Within r²SCAN+rVV10 with HSE06 band edges, Cd on the Mg site (CdMg) in MgCdSe2 (R3m) (in the growth that favours it most) is found to have a ΔH_f (E_F = E_VBM + E_g/2) of -0.03 eV. Rb2Sb2Se3S (P1) was studied in r²SCAN+rVV10, where its volume equals 34.4 Å³ per atom. Within r²SCAN, the (010) surface of Ba7Ge6 (Pnma) (ending in BaGe2 over Ba) is found to have a work function Φ of 2.37 eV. Within r²SCAN, a (102)-oriented MgBeSe2 surface (I-42d) (outermost layer Se, subsurface Mg2Be2Se2) is found to have an outward relaxation of surface Se atoms relative to the slab center of 0.07 Å. a (10-14)-oriented NiGeO3 surface (R-3) (outermost layer O, subsurface 2 O, from the bulk band edges) was studied in HSE, where its electron affinity equals 3.63 eV. Within r²SCAN+rVV10 with HSE06 band edges, Te on the Zn site (TeZn) in cubic ZnTe (in the growth that favours it most) is found to have a ΔH_f (E_F = E_VBM + E_g/2) of 1.92 eV. Within r²SCAN, a self-trapped hole polaron in tetragonal LaOF is found to have a polaron self-trapping energy of 0.68 eV, a level position above the VBM of 1.95 eV and a structural distortion energy ΔE_dist of 1.27 eV. Within r²SCAN+rVV10 with HSE06 band edges, Sn substituting for In (SnIn) in InGaS3 (Cmc21) (in the growth that favours it most) is found to have a ΔH_f (E_F = E_VBM + E_g/2) of 0.13 eV. Within HSE, the (100) surface of FeAsS (P21/c) (ending in As over Fe, from the bulk band edges) is found to have an IP of 5.45 eV. Y on the Cu site (YCu) in YCuSe2 (P2/m) was studied in r²SCAN with HSE06 band edges (remark: further charges may be stable), where its (+/2+) double donor level above the valence band equals 1.42 eV and its (+/2+) double donor level below the conduction band equals 0.19 eV. The Te self-interstitial (Te_i) in BiIn3Te6 (P21/m) (in the growth that favours it most) was studied in r²SCAN+rVV10 with HSE06 band edges (remark: further charges may be stable), where its energy of formation for net charge 0 with the electron chemical potential at the VBM equals 0.65 eV and its energy of formation for net charge -2 with the electron chemical potential at the VBM equals 1.56 eV. Within r²SCAN with HSE06 band edges, Zr substituting for Y (ZrY) in La3YO6 (R-3) (site 3a at 0 0 0, in the growth that favours it most) (remark: further charges may be stable) is found to have an energy of formation for net charge +1 with the electron chemical potential at the VBM of -4.35 eV and an energy of formation for net charge 0 with the electron chemical potential at the VBM of 0.56 eV.